Computed values

Ba2ZrS2Te2 (I4/mmm, no. 139); r²SCAN0; calculated largest gap near EF: 1.476 eV; calculated E_gap (HOMO-LUMO): 1.476 eV
H3CuZnO3Cl (P2_1/m, no. 11), V_H[0] (site 1 of 2), periodic cell with 36 atoms; PBEsol+U; calculated largest gap near EF: 1.160 eV; calculated E_gap (HOMO-LUMO): 0.167 eV